Calculated properties

formula  system  method  remark  energy of the transition state less that on the clean surface, both relative to the gas [eV]
H₂* → 2 H* on acac-precovered Mo(110) (2.3 acac/nm²)  1.75 nm² cell, acac: acetylacetonate  RPBE//rev-vdW-DF2  the layer has a lower arrangement that the search missed; the clean surface's cell may differ in width  0.08